Computed values

monoclinic AlNa5Si2O8 (C2) was studied in hybrid DFT (HSE06), where its calculated energy gap equals 5.2 eV.